Computed values

Crystal, Space group, Theory, Atomic volume [Å^3/atom]
V4Mo2O13, P1, r2SCAN+U, 12.4
Cd5TeS4, P3m1, r2SCAN+rVV10, 26.8
tetragonal Fe₉ZnGe₂, #139, DFT-r2SCAN, 12.1
knebelite (MnFeSiO₄), -, r2SCAN+U, 11.3